DFT results

When the (110) surface of Nb3Rh (Fm-3m) (4.5 Å film) is calculated with PBEsol, the density of states within about 0.2 eV of the Fermi level is 0.893 states/eV per atom.

When a Se-on-N substitution (site 2 of 3) in Hf3Zr4N7 (No. 146) (1 in 14) is calculated with LDA, the density of states within about 0.4 eV of the Fermi level is 0.350 states/eV per atom.

When layered perovskite Sr2RuO4 (No. 139) is calculated with rVV10, the density of states within about 0.4 eV of the Fermi level is 0.477 states/eV per atom.

When Pb3Sn2SeTe4 (I4/mmm) is calculated with PET-OMAD-S (machine-learned potential), the volume is 31.5 Å³/atom.

We ran HSE06 on Cd3HgZn2Te6 (No. 156) and found that its calculated widest gap near the Fermi level is 1.096 eV and its calculated gap between filled and empty levels is 1.096 eV.

When a neutral In-on-Mg antisite (site 5 of 5) in Mg12In3Ga (P4/mmm) (32-atom cell) is calculated with r2SCAN, the density of states within about 0.4 eV of the Fermi level is 0.374 states/eV per atom.

We ran HSE06 on EuGa(0 0 1) surface (No. 12) (5.2 Å film) (remark: doubtful: it includes the strain energy of another functional's geometry) and found that its surface energy is 0.51 J/m2.

When an In-on-Mg substitution in MgVO3 (No. 63) (1 in 6) is calculated with WC (remark: doubtful: it includes the strain energy of another functional's geometry), the substitution energy is 4.40 eV.

We ran PBEsol on a Bi-on-Cd substitution (next to 3 S and 1 Se) in MgCd3S3Se (No. 1) (1 in 12) and found that its substitution energy is 2.12 eV.

When Zr4Co7Ge6 (No. 229) is calculated with r²SCAN+rVV10, the density of states within about 0.4 eV of the Fermi level is 0.522 states/eV per atom.

When MgGa2GeN4 (No. 121) is calculated with DD-RSH-CAM, the calculated widest gap near the Fermi level is 4.031 eV and the calculated gap between filled and empty levels is 4.031 eV.

We ran HSE06 on a Cl-on-O substitution (next to 2 Zr) in Ba3Zr2TaO9 (No. 164) (1 in 18) and found that its density of states within about 0.4 eV of the Fermi level is 0.195 states/eV per atom.

We ran HISS on Ga2PSb(1 1 0) surface (No. 122) (8.2 Å film) and found that its calculated band gap is 1.72 eV.

We ran PBEsol on Fe3Pt4Ni2(1 0 0) surface (No. 12) (3.9 Å film) and found that its work function is 4.68 eV.

We ran r²SCAN+D3(BJ) on a Sc-on-Nb substitution in ilmenite-type LiNbO3 (No. 148) (1 in 8) and found that its net spin moment of the cell is 2 μB and its largest spin moment on one atom is 0.475 μB.

We ran r²SCAN+rVV10 on PbFe2HfO6(0 1 0) surface (No. 31) (11.1 Å film) (remark: not the ground state) and found that its electron affinity is 4.76 eV.